compound; symmetry; system; method; remark; formation energy [eV]
tetragonal SrPdSb; I41md; neutral Sb-site vacancy (V(Sb)), 30-atom cell, from the pure elements; DFT (LDA); doubtful: it includes the strain energy of another functional's geometry; 3.24
monoclinic Rb2Zn2OS2; C2/m; neutral S-site vacancy (V(S)), 28-atom cell, from the pure elements; DFT-r2SCAN; -; 3.89
rhombohedral Mg3Ga; R-3m; neutral Ga-site vacancy (V(Ga)) (site 2 of 2), 32-atom cell, Mg-rich; DFT-r2SCAN; -; 1.10
LuScZrO5; Cmc21; neutral Lu vacancy, 32-atom cell, from the pure elements; r2SCAN+D3(BJ); doubtful: it includes the strain energy of another functional's geometry; 14.54
tetragonal SrInBi2; P4/mmm; neutral interstitial O atom (O(i)), 32-atom cell, from the pure elements; DFT-r2SCAN; -; -2.25
triclinic In2Al4PSb5; P1; neutral In-on-Al antisite defect (In(Al)) (site 4 of 4), 24-atom cell, from the pure elements; DFT (LDA); doubtful: it includes the strain energy of another functional's geometry; 0.22
monoclinic Ga6PSb5; Pm; neutral Sb-site vacancy (V(Sb)) (site 1 of 5), 24-atom cell, from the pure elements; DFT (LDA); doubtful: it includes the strain energy of another functional's geometry; 2.96
tetragonal SrRhCoSi2; I-4m2; neutral Rh-on-Co antisite defect (Rh(Co)), 25-atom cell, from the pure elements; DFT-HSE06; doubtful: it includes the strain energy of another functional's geometry; -2.00
Lu2Si2O7; P21/m; neutral O vacancy (site 5 of 5), 44-atom cell, from the pure elements; MS1; doubtful: it includes the strain energy of another functional's geometry; 5.92
tetragonal VPd12Ag3; P4/mmm; neutral Pd-site vacancy (v(Pd)) (site 2 of 5), 32-atom cell, from the pure elements; SevenNet-0 (machine-learned potential); -; 0.95
tetragonal Ca2ScPt7P3; I-4m2; neutral Pt-site vacancy (V(Pt)) (site 2 of 4), 26-atom cell, from the pure elements; MACE-MPA-0 (machine-learned potential); -; 1.62
monoclinic nickel monoboride; C2/c; neutral B-on-Ni antisite defect (B(Ni)), 32-atom cell, B-rich; PET-OMAD-S (machine-learned potential); -; 1.91
triclinic Ti5TaC5; P-1; neutral interstitial O atom (O(i)), 33-atom cell, from the pure elements; TM; doubtful: it includes the strain energy of another functional's geometry; -5.56
SrAuSbSe3; P21/m; neutral Au vacancy, 24-atom cell, from the pure elements; DFT-PBEsol; -; 0.48
monoclinic InB4Sb5; Cm; neutral In-on-Sb antisite defect (In(Sb)) (next to 3 B), 30-atom cell, from the pure elements; DFT-r2SCAN; -; 0.76
monoclinic Ag6Sn5; C2/m; neutral Ag-site vacancy (V(Ag)) (12-fold site), 33-atom cell, Ag-rich; TM; doubtful: it includes the strain energy of another functional's geometry; 0.92